Computed values

Al(CH₃)₃Cl* + Ta(CH₃)₃Cl* -> Ta(CH₃)₄Cl* + Al(CH₃)₂Cl* on Al-terminated Al₃Ta (110) by harmonic transition-state theory on optB88-vdW//rev-vdW-DF2 (remark: the same calculation in rev-vdW-DF2 missed its lab check on barriers; only an estimate, as no saddle converged) => log₁₀(k1/s⁻¹), forward step, per site with θ = 1 for each adsorbed reactant, T = 200 °C -4.9, log₁₀(k1/s⁻¹), forward step, per site with θ = 1 for each adsorbed reactant, T = 300 °C -2.1, log₁₀(k1/s⁻¹), forward step, per site with θ = 1 for each adsorbed reactant, T = 400 °C -0.1, lg(k_rev/s⁻¹) at 300 °C, site-normalised, unit coverages 4.3
step in which adsorbed Al(CH₃)₂Cl and adsorbed ScBr₃ react to give adsorbed Al(CH₃)₂BrCl and adsorbed ScBr₂ on Al/Sc-terminated Al₃Sc(111) by harmonic transition-state theory on rev-vdW-DF2 (remark: this method missed its lab check on barriers; a lower path, on which other bonds change too, may exist; only an estimate, as no saddle converged) => log₁₀(k1/s⁻¹), forward step, per site with θ = 1 for each adsorbed reactant, T = 200 °C -1.6, log₁₀(k1/s⁻¹), forward step, per site with θ = 1 for each adsorbed reactant, T = 300 °C 1.0, log₁₀(k1/s⁻¹), forward step, per site with θ = 1 for each adsorbed reactant, T = 400 °C 2.9, lg(k_rev/s⁻¹) at 300 °C, site-normalised, unit coverages 10.0
the reaction Ti(N(CH3)2)3(Cp)* → Ti(cyclo[CCHCHCHCH])(N(CH3)2)3* + H* on Si-terminated C54-TiSi2(111) by harmonic transition-state theory on r2SCAN+rVV10//rev-vdW-DF2 (remark: the same calculation in rev-vdW-DF2 missed its lab check on barriers; the surface itself rearranges; no saddle, as the path falls straight to the products) => log10(k1/s⁻¹), forward step, T = 200 °C 1.2, log10(k1/s⁻¹), forward step, T = 300 °C 3.1, log10(k1/s⁻¹), forward step, T = 400 °C 4.4, lg(k_rev/s⁻¹) at 300 °C, site-normalised, unit coverages 3.1, log10 of the reaction probability per incident gas molecule at 300 °C -6.2
Ru(c-C(CH₂CH₂)CHCHCHCHCH)* → Ru* + c-C(CH₂CH₂)CHCHCHCHCH* on Ru(10-15) by harmonic transition-state theory on rev-vdW-DF2 (remark: this method missed its lab check on barriers; the barrier may be too low, as DFT didn't follow the whole path) => log10(k1/s⁻¹), forward step, T = 200 °C 2.5, log10(k1/s⁻¹), forward step, T = 300 °C 4.2, log10(k1/s⁻¹), forward step, T = 400 °C 5.4, lg(k_rev/s⁻¹) at 300 °C, site-normalised, unit coverages 6.1